First-principles data

Compound  Space group  System  Theory  Result
SnSb4Se7  P-3m1  -  BEEF-vdW  E_f -0.29 eV per atom
W2SSe2Te  P3m1  ε_biax = +1.6% in the (0001) plane  SevenNet-0+D3(BJ) (machine-learned potential)  ΔE vs. the undeformed cell 6.580 meV atom⁻¹; direction-averaged in-plane stress σip (positive for tension) 3.149 GPa
MnLi2SiTe4  I-42m  at the lattice parameters of MgLi2SiTe4  HSE06 hybrid DFT  electron effective mass 0.83 m₀
In2AlBAs4  Amm2  -  PET-MAD-S 1.6 (machine-learned potential)  θD from elastic constants 312.6 K
KCdFBrCl  P1  -  r2SCAN meta-GGA  electron effective mass 0.47 m₀
Au2Pb5  R-3m  -  HSE06 hybrid DFT  theoretical energy gap 0.00 eV
CsMg3ZnPAs2  Pmm2  -  QSGW  theoretical energy gap 2.16 eV
InNbO4 (indium orthoniobate)  P2/c  ε_biax = -2% in the (001) plane  DD-RSH-CAM  theoretical energy gap 5.95 eV